* Al3As3In2Sb2 (Imm2): EV93 effective mass of electrons 0.09 m_0